DFT results

Calculations on monolayer PtS2 on Nb2CS2 with r²SCAN+rVV10 yield a work per unit area to rigidly separate the interface of 0.282 J/m², an interlayer spacing at the contact of 3.237 angstrom, a WF of the contact of 5.945 eV and an E_vac(with sheet) − E_vac(without sheet) of -0.145 eV.
Calculations on an AuIn2(111) contact to ZrSe2 monolayer with r²SCAN+rVV10 yield a work per unit area to rigidly separate the interface of 0.553 J/m², an interlayer spacing at the contact of 2.619 angstrom, a WF of the contact of 4.185 eV and an E_vac(with sheet) − E_vac(without sheet) of 0.912 eV.
Calculations on an Ir(100) contact to ZrS3 monolayer with r²SCAN+rVV10 (remark: the sheet didn't stay whole) yield a work per unit area to rigidly separate the interface of 2.856 J/m², an interlayer spacing at the contact of 2.047 angstrom, a WF of the contact of 5.741 eV and an E_vac(with sheet) − E_vac(without sheet) of -0.788 eV.
Calculations on a TiSe2 contact to ZrS3 monolayer with r²SCAN+rVV10 yield a work per unit area to rigidly separate the interface of 0.271 J/m², an interlayer spacing at the contact of 3.353 angstrom, a WF of the contact of 5.495 eV and an E_vac(with sheet) − E_vac(without sheet) of -0.102 eV.
Calculations on a NiSi2(110) contact to MoSSe monolayer (S side down) with r²SCAN+rVV10 yield a work per unit area to rigidly separate the interface of 0.378 J/m², an interlayer spacing at the contact of 3.175 angstrom, a WF of the contact of 5.033 eV and an E_vac(with sheet) − E_vac(without sheet) of -0.688 eV.
Calculations on monolayer MoSe2 on Ag(111) with r²SCAN+rVV10 yield a work per unit area to rigidly separate the interface of 0.711 J/m², an interlayer spacing at the contact of 2.764 angstrom, a WF of the contact of 4.525 eV and an E_vac(with sheet) − E_vac(without sheet) of -0.274 eV.
With r²SCAN+rVV10, we obtain for an IrTe2 contact to HfSe2 monolayer a work per unit area to rigidly separate the interface of 0.281 J/m², an interlayer spacing at the contact of 3.40 angstrom, a WF of the contact of 5.119 eV and an E_vac(with sheet) − E_vac(without sheet) of -0.049 eV.
Calculations on an In(101) contact to α-In2Se3 monolayer (tetrahedral In down) with r²SCAN+rVV10 yield a work per unit area to rigidly separate the interface of 0.333 J/m², an interlayer spacing at the contact of 3.287 angstrom, a WF of the contact of 3.957 eV and an E_vac(with sheet) − E_vac(without sheet) of 1.564 eV.